DFT results

[B1WC] ordered Cd₀.₅Hg₀.₅Se (P-4m2) (remark: doubtful: it includes the strain energy of another functional's geometry): ΔH_mix relative to CdSe (F-43m) and HgSe (F-43m) = 15.84 meV/atom